bixbyite In2O3, complex of a substitutional Mg impurity at the In site and a missing In atom (Mg_In–V_In), 6-fold O-coordinated In site (mean distance 2.18 Å) and 6-fold O-coordinated In site (mean distance 2.19 Å), total magnetic moment 4 μB for q = +2 and 3 μB for q = +1 | HISS (remark: the same atoms are lower as another defect) | mass-weighted displacement ΔQ between charge states +2 and +1: 3.14 amu^½ Å | largest atomic displacement between the +2 and +1 charge states: 0.18 angstrom
a Ga dangling bond (backed by three N) near the interface of SiO2 on GaN(1-100), 0.7 Å into the GaN from interface 2, total charge 0, reaction: Ga• + HF → Ga-F + H | HISS (remark: one path at one site in one model; an end point may not be fully relaxed; more than one step, with one saddle converged; not checked against measurements) | energy of the transition state with respect to the neutral dangling bond plus free HF: 1.75 eV
an O vacancy near the interface of monoclinic ZrO2(001) on amorphous SiO2, 3.5 Å into the amorphous SiO2 from interface 2, at a site bonded to 2 Si | HSE06 hybrid DFT (remark: one site in one model; a nearby site is lower; a lower state of another sort isn't counted; includes a wider rearrangement of the stack; this method missed its lab check) | Hubbard U of the defect level, U_eff, with q = +1 as the middle charge state: -1.99 eV
Ag substituting for one Ti atom at a depth of 3.8 Å in Si/Ti-terminated Ti5Si3(0001) | r2SCAN+rVV10 on rescaled rev-vdW-DF2 geometries (remark: the same calculation in rev-vdW-DF2 missed its lab check on pure metals; the slab may have a lower magnetic state) | Ag_Ti defect formation energy with chemical potentials from solid Ag and solid Ti: 2.34 eV
GeH2(GeH3)-GeH3 + F⁻ reaction in water (Ge-Ge cleavage, Ge cluster model), no explicit water beyond the model, etchant concentration 1 mol·L⁻¹, direct mechanism, no adduct formed | PBE0-D3(BJ)/SMD//B3LYP-D4 (remark: this method missed its lab check; no saddle was found, so a constrained structure stands in for it; with so few waters the separated reactants lie too high, so the etchant seems too reactive) | Gibbs energy of the transition state relative to the separated reactants (Ge-F forms and Ge-Ge breaks, 25 °C): 68.4 kJ/mol
the reaction CH3CH2I* → CH2CH2I* + H* on Mo(110) precovered with 10.7 F per nm², 1.12 nm² cell | r2SCAN+rVV10//rev-vdW-DF2 (remark: the same calculation in rev-vdW-DF2 missed its lab check on clean surfaces' barriers; the layer has a lower arrangement that the search missed; the barrier may be too high, as the path starts above the reactants' lowest state; the layer rearranges into a higher form than its reference, and a lower one may exist) | forward activation barrier from the adsorbed reactant: 0.95 eV
pristine GaN(10-10), O atom (in C5HF6O2; bonded to C, and to Ga of the surface; O-C 1.32 Å, O-surface Ga 1.87 Å) of reacted hexafluoroacetylacetone (enol) (split into C5HF6O2 (on Ga and N) and H (on N)), θ = 1.01 nm⁻² | PBEsol ΔSCF on r2SCAN+rVV10 geometries (remark: not checked against measurements; other products may be lower) | O 1s XPS binding-energy shift relative to O bonded to C in gaseous 1,1,1,5,5,5-hexafluoro-2,4-pentanedione: -2.10 eV
interstitial H near the interface of pseudomorphic In0.5Ga0.5P on GaAs(001), 5.3 Å into the In0.5Ga0.5P from interface 1, bonded to 1 P at charge +1, bonded to 1 Ga at charge -1 | TASK (remark: one site in one model; its depth differs with its charge; the same calculation in HSE06 missed its lab check) | defect transition level (+1/-1) above E_V of GaAs: 0.79 eV
Sn substituted at the Ru position in non-crystalline Ru70Ta30, averaged over sites | RPBE on r2SCAN geometries (remark: not checked against measurements; a learned potential made the glass; sites were chosen for an easy hop of the host's atom) | defect-pair binding energy with a neighbouring V_Ru (positive: attractive, negative: repulsive): 0.66 eV
clean GaAs(111)A-2×2, reaction CCl4(g) → CCl3* + Cl* (dissociative adsorption; CCl3 goes to the As atom and Cl to the Ga atom) at two bonded surface atoms (bare Ga and bare As), 1.66 nm² cell | r2SCAN+rVV10 (remark: this method missed its lab check on barriers) | ΔE‡ (from the adsorbed state): 0.37 eV | TS energy vs. separated reactants: -0.05 eV | reverse reaction barrier: 0.76 eV | overall energy barrier (largest rise from any state to a later one): 0.37 eV
amorphous In-Ga oxide (In:Ga = 3:1), O atom (bonded to 3 In and 1 Ga; 3.22 Å from the defect) at an O vacancy (charge +2; the missing O was bonded to 3 In and 1 Ga; nearest metals In at 2.1 Å, Ga at 2.4 Å, In at 2.5 Å, In at 2.7 Å and Ga at 3.3 Å) | HSE06 on r2SCAN geometries (remark: such values missed their lab check; a learned potential made the glass) | ¹⁷O NMR quadrupolar coupling parameter C_Q: -1.57 MHz
MgO(111) pre-hydroxylated to 13.1 bridging OH/nm², with 1.1 OH/nm² subsequently displaced by Br, cell area 0.92 nm² | r2SCAN+rVV10 (remark: from a provisional projection) | ⟨ICOHP⟩ of Br–Mg bonds, added Br bound to 3 Mg: -0.63 eV | average Br–Mg ICOBI of added Br atoms coordinated to 3 Mg: 0.09
amorphous indium gallium zinc oxide with an atomic ratio of In:Ga:Zn = 5:1:6, Zn atom (bonded to 4 O at 1.91 to 2.13 Å), non-defective cell, melt-quench realization 7 | LAK on r2SCAN geometries (remark: such values missed their lab check; a learned potential made the glass) | zinc-67 quadrupolar coupling C_Q: 19.4 MHz
Si3N4 on Si(001), N atom (bonded to 3 Si at 1.73 to 1.74 Å; 2.8 Å from the defect's centre; 3.7 Å into the amorphous Si3N4 from the other interface) at an N vacancy (charge 0; spin moment 1 μB; 4.3 Å into the amorphous Si3N4 from the interface) in a stack | PBEsol ΔSCF on HSE06 geometries (remark: atoms' shifts narrowly missed their lab check; one small model of the interface) | initial-state contribution to the N 1s core-level shift relative to the mean line position inside defect-free amorphous Si3N4: 0.24 eV | N 1s final-state shift, referenced to the mean peak position in the interior of the pristine amorphous Si3N4: -0.19 eV
clean Si-Co-Si trilayer-terminated CoSi2(111), C atom (bonded to 3 H and N; C-N 1.45 Å; one of 2 alike) of intact adsorbed Ta(NMe2)5, θ = 0.91 nm⁻² | RPBE ΔSCF on r2SCAN+rVV10 geometries (remark: not checked against measurements; at best metastable, as a reacted form is lower; the hole is probably overscreened in this small cell; a charge-transfer final state, so the main line may lie higher) | C 1s binding energy plus the adsorbate-free surface's work function, minus the 1s binding energy of C bonded to 3 H and N in gas-phase Ta(NMe2)5: 1.18 eV
LiF(100) facet, ligand transfer F* + Si(CH3)4 → CH3* + SiF(CH3)3, which hands CH3 to a top Li atom (originally bonded to 5 F), cell area 1.18 nm² | HSE06-D3(BJ)//r2SCAN+rVV10 (remark: r2SCAN+rVV10 missed its lab check on barriers; a lower path may exist) | barrier height measured from the adsorbed state: 2.94 eV | E_TS relative to the separated reactants: 2.42 eV | backward barrier from the adsorbed product state: 0.03 eV
a free-standing (001) film of 6 cation layers cut from monoclinic (P21/c) Hf0.5Zr0.5O2, Hf and Zr in alternate planes, 2×1 cell, bare, doped with 1 Ge for Hf per 53 Å² cell, dopants in the second cation layer at the face with the lower vacuum level before doping | r2SCAN on r2SCAN+rVV10 geometries (remark: the same calculation in r2SCAN+rVV10 missed its lab check) | E_seg of Ge from mid-film, negative = favorable: -0.093 eV per Ge
beta-Ga2O3 in C2/m, Pb on Ga's site, charge 0, spin 1/2, on the Ga site with 6 O at a mean 2.00 Å, about Cs symmetry, nucleus: O with 2 Ga at 1.81 Å and 1 Pb at 2.19 Å, 2.19 Å from the atom with the most spin | PBEsol on HSE06 geometries (remark: this charge is never the stable one) | a_iso(¹⁷O): -101 MHz | ¹⁷O anisotropic HFCC A_aniso (A∥ = A_iso + 2A_aniso): -13.7 MHz | ¹⁷O quadrupole coupling constant: 6.40 MHz | ∫(ρ↑ − ρ↓) dV over the atom's Voronoi cell: 0.096 electrons
clean ZrN(100), ordered monolayer of the amine C8H19N (R-NH2 → RNH2*, R = octyl), areal density 3.82 nm⁻², 2-molecule supercell | rev-vdW-DF2 (remark: not checked against measurements) | ΔE_rxn per molecule (vs uncoated surface + gas, negative if favourable): -1.56 eV | reaction energy per unit area relative to the uncoated surface and gas-phase molecules (negative = favorable): -6.0 eV/nm² | φ (uncoated substrate): 2.73 eV
isolated gold adatom on the (111) surface of silver subjected to 3% tensile biaxial strain | transition-state theory on RPBE with r2SCAN+rVV10's prefactor (remark: not checked against measurements; only a scale, as the barrier is under 3 kT) | hopping rate per path in the easiest direction at 100 °C: 8.7e+10 s⁻¹ | hopping rate per path in the easiest direction at 250 °C: 1.9e+11 s⁻¹ | hopping rate per path in the easiest direction at 400 °C: 2.9e+11 s⁻¹
third transition state in the aqueous oxidation of the Si-Si bond of Si(OH)3-Si(SiH3)3 (a cluster model of silicon) by peracetic acid, 3 further explicit waters, etchant at 1 mol/L, multistep oxidation; at this point: Si-O forms, Si-Si breaks, O-O breaks and H transfer | B3LYP-D4/C-PCM | Si–Si(leaving group) distance: 2.428 angstrom | magnitude of the imaginary frequency ν‡: 421 1/cm
GaF3(01-12) surface at a six-coordinate site, reaction Ga(OCH3)2* + F* → Ga vacancy + GaF(OCH3)2(g) at a top Ga atom (originally bonded to 6 F), cell area 2.01 nm² | ωB97M-V//r2SCAN+rVV10 (remark: not checked against measurements; a state may be metastable) | desorption energy (E_des) of the etch product: 5.22 eV
substitutional hydrogen on an oxygen site, H_O, in amorphous gallium tin zinc oxide (Ga:Sn:Zn = 1:2:4), averaged over sites | HSE06 (relaxed in HSE06) (remark: a learned potential made the glass; not checked against measurements) | insertion energy per H into the vacancy from H2 gas, empty charge state 0, filled charge state +1, E_F = CBM (negative means favourable): -0.41 eV | insertion energy per H into the vacancy from H2 gas, empty charge state +2, filled charge state +1, E_F = CBM (negative means favourable): -0.92 eV
amorphous indium gallium zinc oxide with an atomic ratio of In:Ga:Zn = 2:1:2, O atom (neighbours Ga at 1.89 Å (which has 4 O), In at 2.09 Å (6 O), In at 2.25 Å (6 O); 2.84 Å from the defect) at an O vacancy holding one H (charge -1; as H on metal; the missing O was bonded to 3 In and 1 Zn; nearest metals In at 1.8 Å, In at 2.2 Å, Zn at 2.2 Å, In at 2.3 Å and Zn at 3.7 Å) | HSE06 on r2SCAN geometries (remark: such values missed their lab check; a learned potential made the glass; it may ionize in a larger cell; metals trap two of the electrons, and in HSE06 such forms are almost never as stable as charge +1) | ¹⁷O NMR quadrupolar coupling parameter C_Q: 4.76 MHz | electric-field-gradient (EFG) asymmetry η: 0.15